With r²SCAN, we obtain for Mg5PdPb in P4/mmm a hyperbolic bandwidth of 0.00 eV and a mean interband ε″ (800–2500 nm) of 28.